{"formula": "InGaZnO4 (amorphous)", "case": "O atom (neighbours Ga at 1.87 Å (which has 4 O), In at 2.07 Å (5 O), In at 2.13 Å (4 O); 3.26 Å from the defect) at an O vacancy (charge 0; the missing O was bonded to 2 In and 1 Ga; nearest metals In at 1.9 Å, In at 1.9 Å, Ga at 3.0 Å, In at 3.1 Å and Ga at 3.5 Å)", "xc": "LAK on r²SCAN geometries", "remark": "such values missed their lab check; a learned potential made the glass", "¹⁷O QCC (C_Q) [MHz]": 3.89, "EFG tensor asymmetry": 0.56}